DFT results

MgGeN2 (P3m1), (11-20) surface, 4.8 Å film by RPBE -> ionization potential 4.86 eV
(10-10)-oriented wurtzite zinc(II) selenide surface (P63mc, No. 186), thickness t = 13.8 Å by DFT (PBEsol) -> ionization potential 5.64 eV [expt.: ZnSe (F-43m): ionisation energy 6.7 eV (approximate)]